Within ωB97M(2) with measured sublimation enthalpies, the reaction WBr5(g) + 5/2 H2(g) → W(s) + 5 HBr(g) (remark: the same calculation in ωB97M-V missed its lab check) is found to have a reaction enthalpy at 298 K of 0.66 eV.